Calculations on the gas-phase dissociative ionization e⁻ + IrCp(NCMe) → IrCp + MeCN⁺ + 2 e⁻ (NCMe: acetonitrile) with ωB97M-V//ωB97X-D3(BJ) (remark: not checked against measurements) yield an E_th (thermochemical, 0 K) of 14.78 eV.

With r2SCAN-D4//ωB97X-D3(BJ), we obtain for the gas-phase ion-pair formation e⁻ + SePhCl → SeCl⁻ + Ph⁺ + e⁻ (remark: not checked against measurements) an E_th (thermochemical, 0 K) of 8.82 eV.

Calculations on the gas-phase dissociative electron attachment e⁻ + SbMe2(NEt2) → SbMe(NEt2) + CH3⁻ with B2GP-PLYP-D3(BJ)//ωB97X-D3(BJ) (remark: not checked against measurements) yield an E_th (thermochemical, 0 K) of 2.40 eV.

With PBE0-D3(BJ)//ωB97X-D3(BJ), we obtain for the gas-phase ion-pair formation e⁻ + PdCl2(tmeda) → PdCl2⁻ + tmeda⁺ + e⁻ (tmeda: tetramethylethylenediamine) (remark: not checked against measurements) an E_th (thermochemical, 0 K) of 5.93 eV.

Calculations on the gas-phase dissociative electron attachment e⁻ + Zr(NHMe)(NMe2)3 → Zr(NMe2)3⁻ + NHMe with ωB97M-V//ωB97X-D3(BJ) (remark: not checked against measurements) yield an E_th (thermochemical, 0 K) of 3.92 eV.

Calculations on the gas-phase dissociative ionization e⁻ + MoO2H(iPr-amd) → Mo(O)H(iPr-amd)⁺ + O + 2 e⁻ (iPr-amd: N,N'-diisopropylacetamidinato) with r2SCAN-D4//ωB97X-D3(BJ) (remark: not checked against measurements) yield an E_th (thermochemical, 0 K) of 12.90 eV.

Calculations on the gas-phase dissociative ionization e⁻ + Ti(GeH3)(NMe2)3 → Ti(GeH3)(NMe2)2⁺ + NMe2 + 2 e⁻ with B2GP-PLYP-D3(BJ)//ωB97X-D3(BJ) (remark: not checked against measurements; a ground state's spin is unsure) yield an E_th (thermochemical, 0 K) of 9.95 eV.

With B2GP-PLYP-D3(BJ)//ωB97X-D3(BJ), we obtain for the dissociative attachment of a free electron to VCl3(NiPr2) (gas phase, products VCl2(NiPr2)⁻ and Cl) (remark: not checked against measurements; spin-contaminated) an E_th (thermochemical, 0 K) of 1.09 eV.

With B2GP-PLYP-D3(BJ)//ωB97X-D3(BJ), we obtain for the reaction Fe(CO)3(thf)(g) + e⁻ → Fe(CO)3⁻(g) + THF(g) (thf: tetrahydrofuran) (remark: not checked against measurements; spin-contaminated; a ground state's spin is unsure) an E_th (thermochemical, 0 K) of -0.85 eV.

With B2GP-PLYP-D3(BJ)//ωB97X-D3(BJ), we obtain for the gas-phase ion-pair formation e⁻ + Sc(SMe)3 → Sc(SMe)2⁺ + SMe⁻ + e⁻ (remark: not checked against measurements) an E_th (thermochemical, 0 K) of 8.14 eV.

With ωB97M-V//ωB97X-D3(BJ), we obtain for the reaction NbCl5(thf)(g) + e⁻ → NbCl5⁻(g) + THF(g) (thf: tetrahydrofuran) (remark: not checked against measurements) an E_th (thermochemical, 0 K) of -2.40 eV.

With r2SCAN-D4//ωB97X-D3(BJ), we obtain for the gas-phase dissociative ionization e⁻ + AlMe2(iPr-amd) → AlMe(iPr-amd) + CH3⁺ + 2 e⁻ (iPr-amd: N,N'-diisopropylacetamidinato) (remark: not checked against measurements) an E_th (thermochemical, 0 K) of 13.53 eV.

Calculations on the gas-phase dissociative electron attachment e⁻ + ZrH(vinyl)3 → ZrH(vinyl)2⁻ (rearranged) + C2H3 with CCSD(T)//ωB97X-D3(BJ) (remark: not checked against measurements; a ground state's spin is unsure) yield an E_th (thermochemical, 0 K) of 2.73 eV.

Calculations on the gas-phase dissociative electron attachment e⁻ + AsMe2(NEt2) → AsMe(NEt2)⁻ + CH3 with ωB97M-V//ωB97X-D3(BJ) (remark: not checked against measurements) yield an E_th (thermochemical, 0 K) of 1.88 eV.

With CCSD(T)//ωB97X-D3(BJ), we obtain for the gas-phase dissociative ionization e⁻ + InBr3(NCMe) → InBr2(NCMe) + Br⁺ + 2 e⁻ (NCMe: acetonitrile) (remark: not checked against measurements) an E_th (thermochemical, 0 K) of 15.11 eV.

Calculations on the gas-phase dissociative electron attachment e⁻ + MnCp(CO)2(NH3) → MnCp(CO)2⁻ + NH3 with ωB97M-V//ωB97X-D3(BJ) (remark: not checked against measurements; the double hybrid and the other functionals disagree) yield an E_th (thermochemical, 0 K) of -0.21 eV.